Computed values

Formula; Symmetry; Theory; Result
Y2BaO4; Fd-3m; LAK; hole effective mass mh* harmonically averaged over directions 1.452 m_e
Sc3Ge; Pm-3m; LDA; E_form -0.49 eV/atom